Simulation summary

crystal; system; theory; remark; result
the reaction Ru(dmbd)(CO)* → Ru(dmbd)* + CO* on Ru(10-15); dmbd: 2,3-dimethylbutadiene; r2SCAN+rVV10//rev-vdW-DF2; the same calculation in rev-vdW-DF2 missed its lab check; intrinsic activation energy of the surface step, from the adsorbed reactant 0.29 eV
CH3CHCH2* dissociation to CH2CHCH2* + H* on CO/Rh(111) with 9.9 CO species/nm²; 1.01 nm² cell; r2SCAN+rVV10//rev-vdW-DF2; "the same calculation in rev-vdW-DF2 missed its lab check on clean surfaces' barriers; the slab's lower magnetic state isn't used"; "intrinsic activation energy of the surface step, from the adsorbed reactant 0.29 eV; reverse reaction barrier with respect to separately adsorbed products 0.59 eV; ΔE_TS relative to the clean surface (gas-phase reference for both) 0.72 eV"